{"formula": "Pca2₁ ZrO2 with 3.12% Co on cation sites, compensated by vacancies on 1.56% of O sites", "case": "zero stress, one Zr31CoO63 special quasirandom structure (SQS)", "xc": "r2SCAN+rVV10", "effective coordination of Co atoms": 5.4, "mean bond distance of Co to its bonded neighbours [Å]": 2.109, "effective coordination of Zr atoms": 6.7, "mean bond distance of Zr to its bonded neighbours [Å]": 2.143, "effective coordination of O atoms": 3.4, "mean bond distance of O to its bonded neighbours [Å]": 2.141}